HSE06 on r2SCAN geometries predicts that an O atom (bonded to 1 In, 1 Ga and 1 Zn; 2.92 Å from the defect) at an O vacancy holding two H (charge 0; as two H on metals; the missing O was bonded to 1 In, 1 Ga and 1 Zn; nearest metals Ga at 1.7 Å, Zn at 1.8 Å, In at 2.7 Å, Zn at 2.8 Å and In at 3.5 Å) in low-density amorphous structure of InGaZnO4 at 5.24 grams per cubic centimetre (remark: such values missed their lab check; a learned potential made the glass) has a C_Q(¹⁷O) of 4.88 MHz.